First-principles data

Calculations on the (100) surface of In4GaSb5 (Imm2) (4.6 Å film) with PBEsol yield an EA of 3.79 eV.